Compound; Symmetry; Case; Functional; Remark; Result
an extra Ti atom in amorphous W39Si23N38; -; relaxed from the largest voids, mean over sites; DFT (r2SCAN); "this method missed its lab check; a learned potential made the glass; the glass settled further at some sites; single hops understate the barrier to diffusion"; E_m of the easiest single hop 1.85 eV
Ta₂N; P-31m, trigonal; He interstitial migration, slowest axis ∥ [001]; PBEsol + harmonic transition-state theory on rescaled r²SCAN geometries and vibrations; "not checked against measurements; most of the impurity would be trapped at vacancies, so a measured diffusivity would be lower; reaching this path from the most stable site may cost more"; "log₁₀[D(100 °C)/(m² s⁻¹)] -15.5; log₁₀[D(400 °C)/(m² s⁻¹)] -11.5; log₁₀[D(800 °C)/(m² s⁻¹)] -9.7; activation energy for diffusion from the Arrhenius slope at 400 °C 0.66 eV; log₁₀[D₀/(m² s⁻¹)] at 400 °C -6.6"
β-Si3N4(0001) with 6.0 NH2 and 6.0 NH per nm²; -; "band of the bend of NH bonded to two Si (the higher in wavenumber of 2 such; one mode per cell) at the reacting site before the step N-H* + Ru(EtCp)(dmpd) → N-Ru(EtCp)* + Hdmpd (dmpd = 2,4-dimethylpentadienyl), 1.5 nm² cell"; rev-vdW-DF2; such values missed their lab check in r2SCAN+rVV10; harmonic frequency 1188 cm^-1
bare monoclinic ZrO2(-111); -; "C atom (bonded to 2 H, N and C; one of 3 alike) of intact adsorbed Zr(NEtMe)4, coverage 0.75 per nm²"; r²SCAN ΔSCF on r²SCAN+rVV10 geometries; not checked against measurements; "C 1s core-electron binding-energy shift referenced to the C with 2 H, N and C neighbours in gas-phase TEMAZr -0.46 eV; initial-state part of the C 1s shift (relative to C bonded to 2 H, N and C in gaseous Zr(NEtMe)4) 0.67 eV; final-state (screening) part of the C 1s shift (relative to C bonded to 2 H, N and C in gaseous Zr(NEtMe)4) -1.13 eV"
amorphous In-Zn oxide (In:Zn = 1:3); -; "Zn atom (bonded to 4 O; to 5 O without the defect; 3.76 Å from the defect) at interstitial H (charge -1; as H on metal; nearest metals Zn at 1.6 Å, Zn at 1.7 Å, Zn at 2.0 Å, Zn at 2.6 Å and Zn at 3.4 Å)"; HSE06 on r²SCAN geometries; "such values missed their lab check; a learned potential made the glass; usually not the lowest form at this charge"; ⁶⁷Zn NQCC (C_Q) -19.6 MHz
transition state of the gas-phase silylation Ti(CH3)2Cp2 + Si2H6 → Ti(SiH3)(CH3)Cp2 + SiH3CH3; -; singlet-state reaction; ωB97X-D3(BJ); -; "r(Si–C) for the bond being formed 1.90 Å; forming-bond Si-C Mayer BO 0.95"
HfO₂(001) (monoclinic, hydroxylated, bridging OH at 7.6 nm⁻²); -; "Ti atom (in C9H21O3Ti; bonded to 3 O, and to 3 O of the surface) of the adsorbed product of the step O-H* + Ti(OiPr)4 → O-Ti(OiPr)3* + iPrOH, coverage = 0.95/nm2"; PBEsol ΔSCF on r²SCAN+rVV10 geometries; "not checked against measurements; the product may have lower forms; less sure for a transition metal in a compound"; core-level Ti 2p3/2 binding-energy shift (relative to Ti bonded to 4 O in gaseous Ti(OiPr)4) 0.21 eV
amorphous GaZnO_x (Ga/Zn = 2/1); -; "O atom (of a hydroxyl; neighbours Ga at 1.93 Å (which has 4 O), Ga at 1.95 Å (4 O); H at 0.973 Å; 0.97 Å from the defect) at an O vacancy with two H 3.4 and 5.8 Å away (charge +2; as one H on metal and a hydroxyl; the missing O was bonded to 2 Ga and 1 Zn; the metals nearest to the vacant site are Ga at 1.7 Å, Ga at 2.0 Å, Zn at 2.2 Å, Ga at 3.3 Å and Zn at 3.4 Å)"; LAK ΔSCF on r²SCAN geometries; "a learned potential made the glass; includes a lasting rearrangement of the glass; without the cell's charged background, about 0.2 eV higher per unit of positive charge"; O 1s XPS binding energy shift vs. the mean over O atoms in the defect-free film 2.31 eV
Sr₄Ti₃O₁₀ in the Ruddlesden-Popper structure with lanthanum on strontium sites and scandium on titanium sites (1 La and 1 Sc in 2 formula units); -; most stable configuration found, fully relaxed cell, P1 symmetry; DFT-PBEsol; "not checked against measurements; the Ruddlesden-Popper cell can't hold tilts that may lower it"; "ω_min of the optical phonons at Γ (34-atom cell, nonanalytic term excluded) 52 cm^-1; frequency of the hardest optical Γ mode in the 34-atom cell with no LO-TO correction 794 cm^-1"
diamond cubic Si; -; N_Si–Cᵢ complex, total magnetic moment 0 μB for q = +1 and 1 μB for q = 0; hybrid DFT (HSE06); "other motions may carry the capture; the carrier changes its orbital on the way; such barriers missed their lab check, and real ones can be far lower"; Marcus-theory energy barrier to electron capture, initial charge +1 0.30 eV
aqueous conversion of [Fe(C2H4NO2)(OH)(H2O)3] (octahedral, quintet, ligand bound by 1 amine N and 1 carboxyl O) to [Fe(C2H4NO2)(OH)(H2O)] (tetrahedral, quintet, ligand bound by 1 amine N and 1 carboxyl O); -; "balanced by liquid water; ligand, in any protonation state: glycinate"; PBE0-D3(BJ)/SMD//B3LYP-D4 with no outer waters; not checked against measurements; standard Gibbs free energy change at 25 °C -3.1 kJ/mol
gas-phase ion-pair formation e⁻ + CoCp(CO)(py) → CoCp(py)⁻ + CO⁺ + e⁻; -; py: pyridine; PBE0-D3(BJ)//ωB97X-D3(BJ); "not checked against measurements; the double hybrid and the other functionals disagree; a ground state's spin is unsure"; thermodynamic threshold energy at 0 K 14.57 eV